Computed values

Calculations on SiMe3(OMe) adsorbed on dried amorphous SiO2, with strained, exposed Si and 1.4 free OH per nm² (coverage 0.69 per nm², intact) with RPBE-D3//r2SCAN+rVV10 (remark: the same calculation in r2SCAN+rVV10 missed its lab check; one small patch, and a learned potential made the glass; the surface is metastable, as it has a lower form) yield an adsorption energy, defined as E(adsorbate/surface) − E(surface) − E(free adsorbate) of -1.27 eV.